Computed values

| Compound | System | Method | Result |
|---|---|---|---|
| aqueous [Fe(C6H15NO3)(H2O)5]³⁺ | octahedral, sextet, ligand bound by 1 alcohol O, protonated at alcohol O ×2 and amine N; ligand, in any protonation state: triethanolamine | ωB97M-V/SMD//B3LYP-D4 with no outer waters | IAO partial charge of Fe 1.88 e; intrinsic atomic orbital charge on the triethanolamine ligand 0.68 e; ⟨q_IAO⟩ of the H₂O ligands 0.09 e; IAO partial charge of the most positively charged hydrogen atom 0.445 e; net spin population (α − β) on Fe 4.28 |
| [Fe(NO3)(OH)(H2O)4](aq) | octahedral, quintet, ligand bound by 1 O; ligand, in any protonation state: nitrate | ωB97M-V/SMD//B3LYP-D4 with no outer waters | IAO partial charge of Fe 1.40 e; NO3 ligand group charge from intrinsic atomic orbital analysis -0.86 e; hydroxo ligand charge q(OH) from IAO population analysis -0.77 e; ⟨q_IAO⟩ of the H₂O ligands 0.06 e; IAO partial charge of the most positively charged hydrogen atom 0.430 e; net spin population (α − β) on Fe 3.76 |
| [Fe(C2H4NO2)2(H2O)2](aq) | octahedral, quintet, ligand bound by 2 amine N and 2 carboxyl O; ligand, in any protonation state: glycinate | ωB97M-V/SMD//B3LYP-D4 with no outer waters | IAO partial charge of Fe 1.39 e; mean intrinsic atomic orbital charge per glycinate ligand -0.77 e; ⟨q_IAO⟩ of the H₂O ligands 0.08 e; IAO partial charge of the most positively charged hydrogen atom 0.429 e; net spin population (α − β) on Fe 3.77 |